| Formula | Space group | Case | Theory | Result |
|---|---|---|---|---|
| Sr3As | R-3m | - | r²SCAN+rVV10 | unscreened free-electron (Drude) plasma energy 1.90 eV; unscreened plasma energy (minimum over polarisation directions) 1.22 eV; lowest plasmon energy 9.13 eV; total solar absorptance of an opaque surface 63 %; visible transmittance T_vis at a film thickness of 10 nm 63 %; width of the energy range where the principal components of Re ε differ in sign 0.00 eV |
| AgRhSr2 | Amm2 | - | r2SCAN | volume per atom 28 A^3/atom |
| Y4MgMn3O12 | P-1 | - | r²SCAN+U | elastic constant C11 288 GPa; elastic constant C12 122 GPa; elastic constant C13 124 GPa; elastic constant C22 266 GPa; elastic constant C23 146 GPa; elastic constant C33 266 GPa |
| Al2Ir2NiVTi2 | P-4m2 | - | r2SCAN | pressure derivative of the band gap -7.1 meV/GPa; calculated ∂Eg/∂(ln V) 1.42 eV; calculated direct band gap deformation potential ∂Eg,dir/∂ln V 0.60 eV; d ln M/d ln V 0.82; bulk modulus 199 GPa |
| Rb2Nb2P2S11 | P21/m | - | r²SCAN+rVV10 | occupied S 3p band center relative to the valence band maximum -3.06 eV |
| wurtz-kesterite SnCoLi2S4 | - | Sn-119 Moessbauer spectrometry | r2SCAN | isomeric shift of Sn referred to CaSnO3 or SnO2 1.38 mm/s; Mössbauer quadrupole splitting of tin 0.06 mm/s; Sn-site Vzz -0.74 ×10²¹ V/m²; ηQ(Sn) 0.20 |
| Ba3Mn2IrO9 | R-3m | - | r²SCAN+U | E_f -2.3 eV atom⁻¹ |
| SnBa2Se3F2 | Pnma | - | r²SCAN+rVV10 shifted to the HSE06 gap | long-wavelength refractive index 2.25; optical dielectric constant 5.05; refractive index at a wavelength of 589 nm 2.39; long-wavelength Δn 0.124; Δn at 589 nm 0.146; Abbe number Vd 9.5 |
| NiCo2Nb2 | Immm | - | r2SCAN | free-carrier plasma frequency 3.16 eV; RMS Fermi velocity 2.67 ×10⁵ m/s; product of electrical resistivity ρ and carrier mean free path λ 14.5 ×10⁻¹⁶ Ω m²; minimum plasma frequency 2.73 eV; maximum plasma frequency 3.76 eV; resistivity–mean free path product along the best axis 10.7 ×10⁻¹⁶ Ω m² |
| LaPdSi3 | I4mm | - | r2SCAN | La-5d N(EF) per eV per La atom 0.24; La-4f N(EF) per eV per La atom 0.093; Pd-4d N(EF) per eV per Pd atom 0.11; Si-3p N(EF) per eV per Si atom 0.20 |
| SnBi2 | C2/m | - | r²SCAN+rVV10 | free-carrier plasma frequency 8.79 eV; RMS Fermi velocity 13.8 ×10⁵ m/s; product of electrical resistivity ρ and carrier mean free path λ 9.11 ×10⁻¹⁶ Ω m²; minimum plasma frequency 7.68 eV; maximum plasma frequency 9.42 eV; resistivity–mean free path product along the best axis 8.19 ×10⁻¹⁶ Ω m² |
| Ba2YTaS6 | R-3m | - | r²SCAN+rVV10 | nearest-neighbour Ta–S distance 2.41 angstrom; nearest-neighbour Y–S distance 2.61 angstrom; nearest-neighbour Ba–S distance 3.33 angstrom |